Simulation summary

Q: What does DD-PBE0 on HSE06 geometries give for the (Al_Sn + Zn_Sn) complex in rutile SnO2 (charge -2, spin 1/2, about Cs symmetry, nucleus: Sn with 6 O at 1.99 to 2.12 Å, 3.67 Å from the atom with the most spin) (remark: the isotropic part lacks core polarization)?
A: The isotropic ¹¹⁹Sn hyperfine coupling constant A_iso is 11.9 MHz and the ¹¹⁹Sn dipolar hyperfine coupling T (A∥ = a_iso + 2T) is -0.46 MHz.